Computed values

Q: What does DFT-PBEsol give for Ge2NbSiC2Sn2 (P3m1, No. 156) (superlattice with a 1 + 1 repeat)?
A: The density of states within about 0.4 eV of the Fermi level is 0.518 states/eV per atom.

Q: What does DFT-PBE give for MoWGe2Si2 (Cmm2, No. 35) (superlattice with a 2 + 2 repeat)?
A: The computed band gap is 0.00 eV.

Q: What does DFT-PBE give for TaNb3BiAsP2 (Pmm2) (1 + 1 superlattice) (remark: doubtful: it includes the strain energy of another functional's geometry)?
A: The formation energy is -0.46 eV/atom.

Q: What does AM05 give for RbAu3PBr (P3m1, No. 156)?
A: The bulk modulus is 17 GPa.

Task: estimate the AM05 result for TiNbSiGe (Pmm2, No. 25).
Answer: formation energy -0.46 eV/atom

Q: What does rVV10 give for a freestanding sheet of SnBiSbTe4 (2L, θ = 0°, Te aligned over a deeper Te atom)?
A: The binding energy of the two layers is 0.420 J/m².

Q: What does DFT-PBE give for TiMoSiGe (P3m1, No. 156) (superlattice with a 3 + 3 repeat)?
A: The formation energy is -0.30 eV/atom.

Q: What does SevenNet-l3i5 (machine-learned potential) give for HfZrSiGeO8 (P2, No. 3) (superlattice with a 2 + 2 repeat)?
A: The bulk modulus is 220 GPa.

Q: What does DFT (r2SCAN) give for Sn4TeSSe2 (P4/mmm, No. 123) (superlattice with a 3 + 3 repeat) (remark: doubtful: it includes the strain energy of another functional's geometry)?
A: The formation energy is -0.34 eV/atom.

Q: What does DFT-PBE give for ordered Zr0.5Hf0.5O2 (Cmmm, No. 65)?
A: The hole mass (harmonic mean over directions) is 2.056 m_e.

Q: What does PBE+D3(BJ) give for a freestanding sheet of InGaSSe (two monolayers in the same orientation, sulfur above selenium)?
A: The binding energy of the two layers is 0.188 J/m².

Q: What does DFT-PBEsol give for Co2Pt2CuNi (Pmn21, No. 31) (superlattice with a 2 + 2 repeat)?
A: The formation energy is -0.05 eV/atom.

Task: estimate the revPBE result for ordered Zr0.5Ti0.5 (P-6m2, No. 187) (superlattice with a 3 + 3 repeat).
Answer: volume 20.8 Å³/atom

Task: estimate the RPBE result for CoNiCu (P3m1, No. 156).
Answer: net magnetic moment 0.75 μB/atom

Q: What does DFT (r2SCAN) give for a freestanding sheet of GaSe (2L, θ = 180°, Se atop Ga)?
A: The electron affinity is 3.78 eV.

Q: What does PBEsol+D3(BJ) give for a freestanding sheet of ordered In0.5Ga0.5Se (two monolayers in the same orientation, selenium above indium) (remark: doubtful)?
A: The ionization energy is 5.59 eV.

Q: What does r2SCAN+rVV10 give for NbMoSSe3 (Pmm2, No. 25)?
A: The formation energy is -0.94 eV/atom.

Task: estimate the PET-MAD-S 1.6 (machine-learned potential) result for Al2Ga2SbAs3 (P3m1, No. 156) (superlattice with a 2 + 2 repeat).
Answer: elastic Debye temperature 323.6 K

Task: estimate the GW (G0W0@PBE) result for Pb2ZrTiO6 (P4mm, No. 99) (superlattice with a 1 + 1 repeat).
Answer: computed band gap 2.97 eV

Q: What does r2SCAN+rVV10 give for GeNbCSn (P3m1, No. 156) (remark: doubtful: it includes the strain energy of another functional's geometry)?
A: The formation energy is 0.63 eV/atom.

In experiments on GaSb (F-43m), the hardness is 450 kgf/mm² (zincblende), the longitudinal speed of sound is 4.3 km/s, the transverse speed of sound is 2.52 km/s and the Debye temperature is 265 K.
Task: estimate the DFT-PBEsol result for zinc-blende GaSb.
Answer: Vickers hardness (empirical estimate) 4.507 GPa, longitudinal speed of sound in a polycrystal 4.074 km/s, transverse speed of sound in a polycrystal 2.336 km/s and elastic Debye temperature 251.3 K

Task: estimate the MACE-MPA-0 (machine-learned potential) result for Si6GeCSn4 (Pm, No. 6) (superlattice with a 1 + 1 repeat) (remark: doubtful: it relaxed to a cell whose proportions differ from the given one's by over 8%).
Answer: formation energy 0.22 eV/atom

In the lab, Pd (Fm-3m) shows a density of 12 g/cm³ (at STP).
Task: estimate the DFT-PBEsol result for hcp Pd (P63/mmc, No. 194).
Answer: density 12.11 g/cm³, mean distance to the nearest neighbour 2.720 Å, lattice constant a 2.720 Å, lattice constant c 4.556 Å and mean distance from Pd to its 12 nearest neighbours 2.744 Å

Task: estimate the rev-vdW-DF2 result for a freestanding sheet of BP (2L, θ = 180°, B atop B).
Answer: ionization energy 5.33 eV